Within r²SCAN on r²SCAN+rVV10 geometries, a freestanding (011)-oriented HfO2 thin film 8 cation layers thick, cut from the ferroelectric orthorhombic Pca2_1 phase (polar axis c, with 2 × (F⁻ added on the positive face and O replaced by F on the negative face) per 37 Å² cell) (remark: not checked against measurements; includes the effect of the field from its faces' net charge; it may have no barrier to the lower form; rough, as the bare film leaves this phase; only metastable) is found to have a ΔE per added surface charge pair vs. the bare slab (HF consumed, H2O released, ΔE < 0 is favorable) of -1.688 eV.
a freestanding (001)-oriented Hf0.5Zr0.5O2 thin film 2 cation layers thick, cut from the ferroelectric orthorhombic Pca2_1 phase (polar axis c, Hf and Zr in alternate planes, with 2 H2O taken up on each face per 26 Å² cell) was studied in PBEsol on r²SCAN+rVV10 geometries (remark: the same calculation in r2SCAN+rVV10 missed its lab check; includes the effect of the field from its faces' net charge; it may have no barrier to the lower form; rough, as the bare film leaves this phase; only metastable), where its energy of adsorption on the initially bare film, per H2O (negative when energetically favoured) equals -1.206 eV.
Within LDA on r²SCAN+rVV10 geometries, a T-phase (P42/nmc) ZrO2 (100) film with 8 layers of metal ions and vacuum on both sides (indexed on a 3.6 × 3.6 × 5.2 Å cell, with 5 H2O taken up on each face per 37 Å² cell) (remark: the same calculation in r2SCAN+rVV10 missed its lab check; rough, as the bare film leaves this phase) is found to have an energy of adsorption on the initially bare film, per H2O (negative when energetically favoured) of -1.362 eV.